- Cu3InAlBi3 in No. 14: r²SCAN+rVV10 calculated E_gap 0.00 eV
- Ba3CaGeN4 in No. 2: r²SCAN calculated E_gap 1.73 eV
- W2Te3 in Cm: r²SCAN+rVV10 calculated E_gap 0.00 eV
- Ti4RuGe in P3m1: r²SCAN calculated E_gap 0.00 eV
- Te2SeO9 in No. 165: HSE06 calculated E_gap 2.72 eV
- body-centered tetragonal NbO2 in No. 88, spin-paired calculation: r²SCAN calculated E_gap 0.71 eV [lab value: NbO2 (I41/a): band gap 0.88 eV]
- Li2Mg3BiSbTe in No. 156: HSE06 calculated E_gap 1.72 eV
- Zr2Co2In in No. 127: r²SCAN calculated E_gap 0.00 eV
- CaCo4O8 in No. 216, spin-paired calculation: r²SCAN calculated E_gap 0.00 eV
- Hg5W18O54 in No. 8: HSE06 calculated E_gap 0.75 eV
- orthorhombic CaPbO3: DD-r²SCANH with spin-orbit coupling calculated E_gap 2.24 eV
- MgSc2TaS6 in C2/m: r²SCAN+rVV10 calculated E_gap 0.00 eV
- Ca3AsP in No. 73: r²SCAN calculated E_gap 2.05 eV
- CuHfF2 in No. 13: r²SCAN calculated E_gap 0.00 eV
- LiBiS2 in R-3m: r²SCAN+rVV10 calculated E_gap 1.71 eV
- TiWFe3Be in P63mc: PBEsol calculated E_gap 0.00 eV